HfRhBi (space group F-43m), on the lattice of HfRhSb | DD-PBE0 | calculated band gap E_g 0.92 eV
tetragonal Rb2AgF5 (space group P4/mmm) | HSE06 (remark: doubtful) | calculated band gap E_g 1.63 eV
monoclinic La4Cr4SeS (space group C2/m) | HISS+SOC (remark: not the ground state; doubtful) | calculated band gap E_g 0.00 eV
CoAl4 (space group I4/mmm), +3.38% shear strain between [110] and [001] | HSE06 | calculated band gap E_g 0.00 eV
hexagonal barium nickel trioxide (space group P63mc), +2% isotropic strain within the (0001) plane | r2SCANh | calculated band gap E_g 2.76 eV
PNO (space group I212121), -3% biaxial strain in the (010) plane, other dimensions held | r2SCAN | calculated band gap E_g 5.62 eV
rhombohedral GaAl4As3Sb2 (space group R3m) | HSE06 | calculated band gap E_g 1.20 eV
tetragonal NaLi2AgI4 (space group I-42m), -3% strain applied along the [110] axis | PBEsol | calculated band gap E_g 3.00 eV
rhombohedral Ta2MoN3 (space group R32), -1% strain applied along the [0001] axis | WC | calculated band gap E_g 0.00 eV
Ge2SeTe (space group R3m) | rVV10 | calculated band gap E_g 0.40 eV
K2FeGeTe4 (space group I-42m), -0.5% uniaxial strain along [001] | WC (remark: doubtful: the gap is so narrow that the bands may be crossed or inverted) | calculated band gap E_g 0.09 eV
trigonal GaAl2PSb2 (space group P3m1) | HSE06 | calculated band gap E_g 0.19 eV
Cu2InAlS4 (space group I-42m), -4.5% uniaxial strain along [001] | r2SCAN | calculated band gap E_g 0.84 eV
zinc-blende SiGe, pressurized to 1.5 GPa | GLLB-SC | calculated band gap E_g 0.91 eV [expt.: Si0.5Ge0.5 (alloy, amorphous): optical gap 1.43 eV (film, hydrogenated a-Si,Ge:H, about 50 at.% Ge, magnetron sputtered, Tauc plot)]
tetragonal Sc3Pt2Zn (space group P4/mmm) | PBEsol | calculated band gap E_g 0.00 eV
hexagonal TaTi2C3 (space group P-6m2) | WC | calculated band gap E_g 0.00 eV
orthorhombic Zn3S2Te (space group Imm2) | DD-r2SCANH | calculated band gap E_g 2.39 eV
monoclinic SrTiP2O8 (space group C2/m), in the SrHfP2O8 lattice | HSE06 | calculated band gap E_g 4.15 eV [expt.: unstrained SrTiP2O8 (phase not stated): optical gap 3.6 eV (UV absorption edge, UV-Vis absorption)]
trigonal Mg2SeTe (space group P3m1) | HSE06 | calculated band gap E_g 2.63 eV
Ru2IrZn6Pd3 (space group Cmmm) | HSE06 | calculated band gap E_g 0.00 eV
LiTlMoF6 (space group P312) | mTASK | calculated band gap E_g 0.00 eV
Sc2BaSnO6 (space group R3), on the lattice of Sc2PbSnO6 | WC | calculated band gap E_g 3.09 eV
SrCuTeF (space group P4/nmm) | PBE0 | calculated band gap E_g 3.26 eV
orthorhombic BeCd2O3 (space group Imm2) | DD-RSH-CAM | calculated band gap E_g 2.92 eV
GaAl2As3 (space group C222), on the lattice of GaAl2P3 | PBEsol | calculated band gap E_g 1.12 eV
triclinic ScPdF6 (space group P-1) | HSE06 | calculated band gap E_g 0.00 eV
rhombohedral Cd4BeTe5 (space group R3m), +1% strain applied along the [0001] axis | HISS+SOC | calculated band gap E_g 1.68 eV
trigonal Ba2AgAu (space group P3m1) | HSE06 | calculated band gap E_g 0.00 eV
double perovskite strontium aluminum tantalate, pressurized to 2 GPa | HSE06 | calculated band gap E_g 5.23 eV
monoclinic NbSeS4 (space group C2/c) | HISS | calculated band gap E_g 0.00 eV
tetragonal caesium lead bromide (space group I4/mcm), +1.6% isotropic strain within the (110) plane | HSE06 | calculated band gap E_g 2.54 eV
tetragonal VPt2Ag (space group P4/mmm) | HISS | calculated band gap E_g 0.00 eV